DFT results

rhombohedral Fe3Sc (space group R-3m, no. 166); r2SCAN; density of states within about 0.4 eV of the Fermi level 0.746 states/eV per atom; spin polarisation near the Fermi level -53.15 %; largest spin moment on one atom 2.637 μB
monoclinic Y4SiAsS2 (space group P2/m, no. 10), germanium replacing silicon (Ge_Si), 1/4 substitution; HSE06 (remark: doubtful); density of states within about 0.4 eV of the Fermi level 0.185 states/eV per atom
trigonal ordered MoVS2.5Te1.5 (space group P3m1, no. 156), bismuth replacing tellurium (Bi_Te) (site 1 of 3), 1/9 substitution; rVV10; density of states within about 0.4 eV of the Fermi level 0.456 states/eV per atom; spin polarisation near the Fermi level -19.25 %; net spin moment of the cell 4.497 μB; largest spin moment on one atom 0.703 μB
CuPtSb (space group F-43m), neutral Cu vacancy, 24-atom cell; PBEsol; density of states within about 0.4 eV of the Fermi level 0.497 states/eV per atom